Computed values

r2SCAN+rVV10 gives tetragonal terbium zirconium antimonide (TbZrSb) (space group I4/mmm) an elastic constant (C11) of 125 GPa, an elastic constant (C12) of 77.1 GPa, an elastic constant (C13) of 51.9 GPa, an elastic constant (C33) of 174 GPa, an elastic constant (C44) of 46.6 GPa and an elastic constant (C66) of 67.1 GPa.